DFT results

crystal; space group; method; remark; result
Au3 Ba2 Ga5; Ibam, orthorhombic; r2SCAN; -; heat of formation -0.60 eV atom⁻¹
Ga1 In1 S2 Se3; P1, triclinic; r2SCAN+rVV10; -; net magnetization 0.00 μB/atom
Cr1 O6 Rh3; Pc, monoclinic; r2SCAN; -; bulk modulus B 248 GPa
Ge1 Te4(213) surface; I-42d, tetragonal; r2SCAN+rVV10; perhaps lowered by a distortion; surface energy per unit area 0.35 J/m^2
Bi1 Pt1 Th1; F-43m, cubic; r2SCAN+rVV10; -; cell volume per atom 27.2 Å³ per atom
Ge1 S1 Se1 Sn1; Pmn21, orthorhombic; r2SCAN, averaged at 300 K, over all directions; -; average effective mass of holes 0.52 m₀
Co1 O1 Y3; Pnma, orthorhombic; r2SCAN; -; cell volume per atom 19.7 Å³ per atom
C3 Mg2 Mn1 N6; P63/mcm, hexagonal; r2SCAN; -; "modulus of elasticity in shear 32 GPa; elastic modulus (E) 88 GPa"